DFT results

DFT (r2SCAN) gives Ti₃Mn₂Au in #123 an average QTAIM atomic volume of Ti of 11.3 Å³, an average QTAIM atomic volume of Mn of 17.7 Å³ and an average QTAIM atomic volume of Au of 23.2 Å³.
r2SCAN shifted to the HSE06 gap gives PtSiS in #61 a calculated offset of the absorption onset above the band gap of 0.27 eV, an optical absorption edge at 10 μm⁻¹ (direct transitions only) of 2.32 eV, a direct contribution to the absorption coefficient at 589 nm of 1.7 per μm and an ideal solar cell efficiency for a 0.5 μm thick absorber with direct absorption only of 18.2 %.
r2SCAN+U gives Sr₂Fe₂O₅ in #69 a shear modulus G of 54.2 GPa, an elastic modulus (E) of 142 GPa, a Poisson's ratio of 0.31, a D_calc of 4.94 g/cc, a K of 120 GPa and a universal anisotropic index of 0.29.
r2SCAN+rVV10 shifted to the HSE06 gap gives KYCuBr₆ in #5 a refractive index extrapolated to infinite wavelength of 1.86, an ion-clamped dielectric constant of 3.44, a real refractive index (589 nm) of 1.98, an optical anisotropy Δn in the long-wavelength limit of 0.163, a birefringence value (Δn) at λ = 589 nm of 0.276 and an optical absorption edge at 1 μm⁻¹ (direct transitions only) of 2.32 eV.
DFT (r2SCAN) gives VCoAl in #63 an absorptive part of the interband relative permittivity at 3 eV of 18 and an absorptive part of the interband relative permittivity at 5 eV of 10.
DFT (r2SCAN) gives Li₂CrO₄·2H₂O in #19 a me*[010] of 4.9 m0 and a me*[100] of 20 m0.
DFT (r2SCAN) gives Zr2Ag2Al in Cmmm a mean atomic volume of 20 Å³/atom.
DFT (r2SCAN) gives YPdSi₂ in #62 a real part of the dielectric function at 633 nm of 3.5 and an imaginary dielectric function ε2(633 nm) of 22.
r2SCAN+rVV10 predicts that ZrTeSeS in #11 has an interband absorption edge of 0.57 eV, a total solar absorptance of an opaque surface of 60 %, a visible light transmittance of a 10 nm film of 41 %, a width of the energy range where the principal components of Re ε differ in sign of 0.00 eV and a mean imaginary dielectric constant ε₂ due to interband transitions at wavelengths of 800 to 2500 nm of 6.8.
r2SCAN+rVV10 gives RbCuAsSe3 in P21/m an enthalpy of formation of -0.5 eV/atom.
DFT (r2SCAN) predicts that SrPdGe₃ in #107 has a real part of the dielectric function at 633 nm of -0.74 and an imaginary dielectric function ε2(633 nm) of 13.
r2SCAN+U predicts that MgNiAu₂O₆ in #15 has an elastic stiffness constant C44 of 68.9 GPa, an elastic stiffness constant C55 of 80.8 GPa, an elastic stiffness constant C66 of 66.9 GPa, an elastic stiffness constant C15 of 0.4 GPa, an elastic stiffness constant C25 of 13.3 GPa and an elastic stiffness constant C35 of 5.3 GPa.
DFT (r2SCAN) gives BaCaCu₂Ga₂ in #164 a width of the energy range where the principal components of Re ε differ in sign of 0.00 eV and a mean imaginary dielectric constant ε₂ due to interband transitions at wavelengths of 800 to 2500 nm of 25.
DFT (r2SCAN) predicts that Sr₂Ag₄Sn₃Bi in #115 has a wavelength of the dip in reflectivity of 520 nm and a reflectance R(λ_dip) of 32 %.
DFT (r2SCAN) predicts that recoil-free γ-ray resonance absorption by tin-119 in Sr₄Sn₅Ge₂ in #10 has a mean IS (vs. CaSnO₃ or SnO₂) of 2.31 mm/s.
r2SCAN+rVV10 predicts that K3AuSe2 in R-3c has a first-order pressure coefficient of the electronic gap of 123 meV/GPa, a calculated band-gap deformation potential dE_g/d ln V of -2.55 eV, a calculated slope of the minimum direct gap vs. ln(V/V0) of -2.30 eV and a K of 20.7 GPa.